{"compound": "cuprous cyanide (CuCN)", "space_group": "P6mm, no. 183", "method": "HSE06+D3", "remark": "without LO-TO splitting", "top zone-centre optical mode [cm^-1]": 2340}
{"compound": "Hf₃ZrCN₃", "space_group": "Pm-3m, no. 221", "system": "+1.6% (110) biaxial strain", "method": "r²SCAN", "remark": "without LO-TO splitting", "top zone-centre optical mode [cm^-1]": 563}
{"compound": "Pd-Al compound PdAl₂", "space_group": "Fm-3m, no. 225", "system": "+3.6% (001) biaxial strain, out-of-plane dimension fixed", "method": "HSE", "remark": "without LO-TO splitting", "top zone-centre optical mode [cm^-1]": 262}
{"compound": "CaIn3", "space_group": "Pm-3m", "method": "PBEsol+D3(BJ)", "remark": "without LO-TO splitting", "top zone-centre optical mode [cm^-1]": 206}
{"compound": "V-Zn compound V₃Zn", "space_group": "Pm-3n, no. 223", "system": "keeping the V₃Au lattice", "method": "GGA-PBEsol", "remark": "without LO-TO splitting", "top zone-centre optical mode [cm^-1]": 231}
{"compound": "NiMoO₃ (nickel molybdenum oxide)", "space_group": "R-3, no. 148", "method": "PET-OMat-S (machine-learned potential)", "remark": "doubtful: it relaxed to a cell whose proportions differ from the given one's by over 8%; without LO-TO splitting", "top zone-centre optical mode [cm^-1]": 605}
{"compound": "Co-Au-Bi compound CoAuBi₃", "space_group": "P2₁/m, no. 11", "system": "+1% (001) biaxial strain", "method": "GGA-PBEsol", "remark": "without LO-TO splitting", "top zone-centre optical mode [cm^-1]": 233}
{"compound": "TiHfSSe₃", "space_group": "P3m1, no. 156", "system": "at a pressure of 1 GPa", "method": "rVV10", "remark": "without LO-TO splitting", "top zone-centre optical mode [cm^-1]": 309}
{"compound": "La2AuCu", "space_group": "Fm-3m", "method": "GGA-PBEsol", "remark": "without LO-TO splitting", "top zone-centre optical mode [cm^-1]": 99}
{"compound": "MoSi (molybdenum silicide)", "space_group": "Pm-3m, no. 221", "method": "rev-vdW-DF2", "remark": "without LO-TO splitting", "top zone-centre optical mode [cm^-1]": 271}
{"compound": "NaLiAu₂Pb₂Te₄", "space_group": "P2, no. 3", "system": "uniaxial strain ∥ [100]: -3%", "method": "r²SCAN", "remark": "without LO-TO splitting", "top zone-centre optical mode [cm^-1]": 221}
{"compound": "magnesium tin nitride (MgSnN₂)", "space_group": "I-42d, no. 122", "method": "PET-OMAD-S (machine-learned potential)", "remark": "without LO-TO splitting", "top zone-centre optical mode [cm^-1]": 631}
{"compound": "Al₆GaP₃As₄", "space_group": "R3m, no. 160", "method": "r²SCAN", "remark": "without LO-TO splitting", "top zone-centre optical mode [cm^-1]": 461}
{"compound": "TaNbAsP", "space_group": "Pc, no. 7", "system": "+1.5% (010) biaxial strain, out-of-plane dimension fixed", "method": "GGA-PBEsol", "remark": "without LO-TO splitting", "top zone-centre optical mode [cm^-1]": 363}
{"compound": "LaGa6Al", "space_group": "P4/mmm", "method": "HSE", "remark": "without LO-TO splitting", "top zone-centre optical mode [cm^-1]": 288}
{"compound": "Y-Ru-Ni compound Y₃RuNi₂", "space_group": "P4/mmm, no. 123", "method": "GGA-PBEsol", "remark": "without LO-TO splitting", "top zone-centre optical mode [cm^-1]": 204}
{"compound": "Ir2Cu5", "space_group": "C2/m", "method": "r²SCAN", "remark": "without LO-TO splitting", "top zone-centre optical mode [cm^-1]": 239}
{"compound": "WPt2Cu", "space_group": "P4/mmm", "method": "PET-OMat-S (machine-learned potential)", "remark": "without LO-TO splitting", "top zone-centre optical mode [cm^-1]": 199}
{"compound": "SnPtS2Se2", "space_group": "C2/m", "system": "+0.8% uniaxial strain along [001]", "method": "PET-MAD-S 1.6+D3(BJ) (machine-learned potential)", "remark": "without LO-TO splitting", "top zone-centre optical mode [cm^-1]": 321}
{"compound": "MgCd₃S₄ (magnesium cadmium sulfide)", "space_group": "C2/m, no. 12", "method": "LC-ωPBE", "remark": "without LO-TO splitting", "top zone-centre optical mode [cm^-1]": 310}
{"compound": "Rb₂CdZnSb₂ (rubidium cadmium zinc antimonide)", "space_group": "P-6m2, no. 187", "method": "GGA-PBEsol", "remark": "without LO-TO splitting", "top zone-centre optical mode [cm^-1]": 184}
{"compound": "Mg-Ni-Ga compound MgNi₂Ga", "space_group": "P4/mmm, no. 123", "system": "keeping the MgPt₂Ga lattice", "method": "GGA-PBEsol", "remark": "without LO-TO splitting", "top zone-centre optical mode [cm^-1]": 273}
{"compound": "SrAuAs", "space_group": "P63/mmc", "method": "GGA-PBEsol", "remark": "doubtful: differences from other cells or methods may come from unequal k-meshes, smearings or other settings; without LO-TO splitting", "top zone-centre optical mode [cm^-1]": 170}
{"compound": "In₄TeSe₂S", "space_group": "Pm, no. 6", "method": "r²SCAN+D3(BJ)", "remark": "without LO-TO splitting", "top zone-centre optical mode [cm^-1]": 285}